Hf3S5Se (R3), sheet, 3 layers | r²SCAN+D3(BJ) | ionization potential: 6.5 eV
θ-Al2O3 (C2/m), (100) surface, 11.6 Å film | HSE06@PBE | ionization potential: 8.3 eV
rhombohedral LaAgO2 (#166), (11-20)-oriented surface, 5.8 Å thick | GGA-PBE | ionization potential: 3.9 eV
beta-platinum(II) iodide (#14), (110)-oriented surface, 10.3 Å thick | GGA-PBEsol | ionization potential: 5.4 eV
monoclinic Bi3SbTe6 (#6), 2D sheet, 1-layer slab | r²SCAN+rVV10 (remark: doubtful) | ionization potential: 5.5 eV
wurtzite CdTe (P63mc), (11-20) surface, 11.7 Å film | GGA-PBE | ionization potential: 5.4 eV [expt.: CdTe (F-43m): ionisation energy 5.8 eV]
AlSb (aluminum antimonide), (110)-oriented surface, 6.5 Å thick | HSE | ionization potential: 5.2 eV [expt.: ionisation energy 5.22 eV (single crystal, (110) face, 2e+17 carriers per cm³, 300 K, p-type, photoemission threshold)]
monoclinic MgSn3O4 (#8), 2D sheet, 1-layer slab | PBE+D3 (remark: doubtful) | ionization potential: 3.3 eV